Simulation summary

formula & symmetry & theory & result \\
\hline
Co$_{2}$SiZn & Fm$\bar{3}$m & r2SCAN meta-GGA & unscreened plasma energy of free electrons 4.72 eV; lowest plasmon 20.27 eV; sunlight absorbed by an opaque piece 47 %; daylight through a 10 nm film 29 %; mean interband ε2 from 800 to 2500 nm 22 \\
Ge$_{2}$IrNi & P2$_{1}$/m & r2SCAN meta-GGA & unscreened plasma energy of free electrons 3.74 eV; least unscreened plasma energy over polarisations 2.64 eV; lowest plasmon 20.39 eV; sunlight absorbed by an opaque piece 47 %; daylight through a 10 nm film 26 %; width of hyperbolic range 0.00 eV \\
AlI$_{2}$Pd$_{5}$ & I4/mmm & r2SCAN+rVV10 & unscreened plasma energy of free electrons 2.27 eV; least unscreened plasma energy over polarisations 1.29 eV; lowest plasmon 15.25 eV; sunlight absorbed by an opaque piece 51 %; daylight through a 10 nm film 24 %; width of hyperbolic range 0.00 eV \\
AsNiPu & P6$_{3}$/mmc & r2SCAN meta-GGA & unscreened plasma energy of free electrons 1.57 eV; lowest plasmon 15.27 eV; sunlight absorbed by an opaque piece 53 %; daylight through a 10 nm film 31 %; width of hyperbolic range 0.00 eV; mean interband ε2 from 800 to 2500 nm 20 \\